1. MgTe [No. 186]: PBEsol a-axis length 4.559 Å, c lattice constant 14.85 Å, theoretical density 3.776 g/cm3, average nearest-neighbour interatomic distance 2.788 Å, shortest Mg–neighbor distance in the first coordination shell 2.786 Å, distance from magnesium to the furthest atom in its first coordination sphere 2.791 Å [experimental value: MgTe (wurtzite, P63mc): density = 3.85 g/cm³]
2. Nb₂LiNaO₆ [No. 146]: PBE a-axis length 5.393 Å, c lattice constant 14.01 Å, theoretical density 4.402 g/cm3, average nearest-neighbour interatomic distance 1.960 Å
3. NaLi3Ni4O8 [C2/m]: PBE+U a-axis length 10.11 Å, unit-cell parameter b 5.866 Å, c lattice constant 5.928 Å, β (conventional cell) 125.1 deg
4. LaV6Sn5 [R-3m]: PBE a-axis length 5.605 Å, c lattice constant 50.17 Å